| crystal | symmetry | method | αV/3 at 300 K (r2SCAN, full QHA) [ppm/°C] | percentage of the positive CTE contribution offset by negative-Grüneisen modes at 300 K (r2SCAN) [%] |
|---|---|---|---|---|
| O3-NaScO2 | No. 166 | DFT (r2SCAN) | 14.4 | 0.0 |